HSE predicts that 2H-SiC (P63mc) (+1.6% biaxial strain in the (10-10) plane) has a calculated smallest direct gap of 4.998 eV. Experimentally, unstrained SiC (3C, F-43m) has a smallest direct gap of 6.0 eV (298 K).
PET-OMat-S (machine-learned potential) predicts that CrNbC2 (#187) has a shear modulus (Hill average) of 188.9 GPa, a Young's modulus (Hill average) of 465.1 GPa, an elastic constant C11 of 499.1 GPa, an elastic constant C12 of 151.0 GPa, an elastic constant C13 of 149.6 GPa and an elastic constant C33 of 733.3 GPa.
PET-OMat-S+D3(BJ) (machine-learned potential) gives W2Se3Te (P3m1) a volume of 21 Å³ per atom.
GW (G₀W₀@PBE) gives ordered Cs0.5Na0.5I (#164) a calculated smallest direct gap of 5.377 eV.